Computed values

crystal & space group & case & experimental value & functional & remark & result \\
\hline
SnBiSbTe4 & - & 2D sheet & - & SCAN & doubtful & ionization energy 4.6 eV \\
Ag2IBr (100) & P4/nmm, no. 129 & slab thickness = 8.6 Å & - & PBEsol+D3(BJ) & - & ionization energy 5.7 eV \\
GeSb2Se2Te2 & R-3m & neutral Se-on-Te antisite, 28-atom cell & - & DFT-r2SCAN & doubtful: the cells may differ in a second way, such as a distortion that only some of them made, so their differences needn't come from the stated change & mean outward shift of the defect site's first shell of neighbours 0.079 Å; largest shift of a host atom 0.212 Å \\
AuTeI (001) & P2_1/c, no. 14 & slab thickness = 7.1 Å & bulk AuTeI (P21/c): optical gap 0.9 eV (approximate value, spectral reflectance) & DFT-PBE & - & computed band gap 1.2 eV \\